SnB2O3F2 (No. 157), lithium incorporated on the tin sublattice (Li_Sn), 1 in 8 / HSE06 (remark: doubtful: it includes the strain energy of another functional's geometry) / substitution energy E_sub: 0.3 eV
HfMoO4 (No. 65), neutral molybdenum vacancy defect (Vac_Mo), 24-atom cell / r2SCAN / average outward displacement of the defect's nearest neighbors: 0.240 angstrom / largest host-atom relaxation distance: 0.374 angstrom
Pt3Pd4Au (C2/m), neutral Au-on-Pt antisite (next to 8 Pd and 4 Pt), 32-atom cell, from the pure elements / r2SCAN+SOC (remark: doubtful: it includes the strain energy of another functional's geometry) / E_f: 0.0 eV
PbSnS2 (R-3m), Ga substituting for Sn, 1 in 8 / r2SCAN / substitution energy E_sub: 0.4 eV
TiV3O6 (No. 160), neutral antisite titanium on the vanadium sublattice (Ti_V) (site 3 of 3), 30-atom cell, from the pure elements / r2SCAN (remark: doubtful) / E_f: -1.5 eV
Pd5SnSe2 (No. 139), free-standing 2D crystal, 1 layer / HSE06+D3(BJ) / work function: 5.1 eV
Hf2NiP (No. 11) / HSE06 / density of states within about 0.4 eV of the Fermi energy: 0.415 states/eV per atom
In2TeS4 (No. 87), (100) surface, 3.6 Å film / HISS+SOC / calculated energy gap: 0.6 eV
CoNi3Cu3 (No. 160), (11-20) surface, 4.9 Å film / EAM (force field) / specific surface energy: 1.9 J/m²
Ir3Zn7 (No. 12) / r2SCAN / volume per atom: 14 A^3/atom
TaWMo2 (No. 71), (010) surface, 6.7 Å film / PBEsol+DMFT / maximum dynamically screened moment of a d shell in the paramagnetic state: 0.177 μ_B / max. d-shell μ_inst: 1.796 μ_B / quasiparticle mass enhancement: 1.072
RbRuCl6 (No. 166), bromine incorporated on the chlorine sublattice (Br_Cl), 1 in 24 / HSE06 / calculated largest spacing between adjacent energy levels near the Fermi level: 1.657 eV / calculated gap between the highest occupied and lowest unoccupied levels: 1.657 eV / total magnetization of the cell: 0.000 μ_B / largest atomic spin magnetic moment: 2.041 μ_B
Sn8GeSi7 (No. 81), neutral interstitial silicon (Si_i), 32-atom cell, from the pure elements / SCAN (remark: doubtful: it includes the strain energy of another functional's geometry) / E_f: 3.1 eV
TaS2, bromine incorporated on the sulfur sublattice (Br_S) in a sheet, 1 in 24 / HISS / density of states within about 0.4 eV of the Fermi energy: 0.171 states/eV per atom
La6CuSe5 (No. 12), (010) surface, 6.4 Å film / PBEsol / work function: 2.9 eV
RbTi5Se8 (No. 12), neutral interstitial titanium (Ti_i), 28-atom cell, from the pure elements / MACE-MPA-0 (machine-learned potential) / E_f: 0.0 eV